DFT results

| Compound | Case | Functional | Remark | Segregation energy relative to a substitutional site in bulk RhAl (negative = favorable segregation) [eV] |
|---|---|---|---|---|
| S substituting for Al at the Σ5 (310)[001] symmetric tilt grain boundary in CsCl-type RhAl | substituting for Al 0.2 Å from the boundary plane, one solute atom per 0.84 nm² | DFT-r2SCAN | not checked against measurements; the solute relaxes over 1 Å off that site | -1.94 |